Q: What does PBEsol on r2SCAN geometries give for Sc solute in cubic RuTi (Pm3̄m) (rich limits from the elemental reference phases or the onset of spontaneous vacancy formation, neglecting secondary compound phases) (remark: the same calculation in r2SCAN missed its lab check; may not be converged with the cell's size; this route is in doubt)?
A: The equilibrium activation energy for diffusion by the Ru vacancy mechanism, relative to its most stable site (Ru-rich limit) is 10.33 eV and the Q (V_Ru mechanism, equilibrium, Ti-rich, from the most stable site) is 5.80 eV.